First-principles data

Calculations on mobile electrons in beta-bismuth orthotantalate with HSE06 with spin–orbit coupling yield an absolute Seebeck coefficient S(T = 900 K) at doping level N = 1e+18 cm⁻³ of -744 μV K⁻¹, an absolute Seebeck coefficient S(T = 900 K) at doping level N = 1e+19 cm⁻³ of -546 μV K⁻¹, an absolute Seebeck coefficient S(T = 900 K) at doping level N = 1e+20 cm⁻³ of -347 μV K⁻¹ and an absolute Seebeck coefficient S(T = 900 K) at doping level N = 1e+21 cm⁻³ of -148 μV K⁻¹.
With r2SCAN with spin–orbit coupling, we obtain for positive charge carriers (holes) in wurtz-stannite AgCd2GaS4 an absolute Seebeck coefficient S(T = 900 K) at doping level N = 1e+18 cm⁻³ of 735 μV K⁻¹, an absolute Seebeck coefficient S(T = 900 K) at doping level N = 1e+19 cm⁻³ of 538 μV K⁻¹, an absolute Seebeck coefficient S(T = 900 K) at doping level N = 1e+20 cm⁻³ of 342 μV K⁻¹ and an absolute Seebeck coefficient S(T = 900 K) at doping level N = 1e+21 cm⁻³ of 163 μV K⁻¹.
With r2SCAN with spin–orbit coupling, we obtain for mobile electrons in Sr2(SeO4)F2 (#15) an absolute Seebeck coefficient S(T = 900 K) at doping level N = 1e+18 cm⁻³ of -584 μV K⁻¹, an absolute Seebeck coefficient S(T = 900 K) at doping level N = 1e+19 cm⁻³ of -386 μV K⁻¹, an absolute Seebeck coefficient S(T = 900 K) at doping level N = 1e+20 cm⁻³ of -198 μV K⁻¹ and an absolute Seebeck coefficient S(T = 900 K) at doping level N = 1e+21 cm⁻³ of -56 μV K⁻¹.
Calculations on mobile electrons in beta-tellurium(IV) oxide with r2SCAN with spin–orbit coupling yield an absolute Seebeck coefficient S(T = 900 K) at doping level N = 1e+18 cm⁻³ of -709 μV K⁻¹, an absolute Seebeck coefficient S(T = 900 K) at doping level N = 1e+19 cm⁻³ of -511 μV K⁻¹, an absolute Seebeck coefficient S(T = 900 K) at doping level N = 1e+20 cm⁻³ of -315 μV K⁻¹ and an absolute Seebeck coefficient S(T = 900 K) at doping level N = 1e+21 cm⁻³ of -139 μV K⁻¹.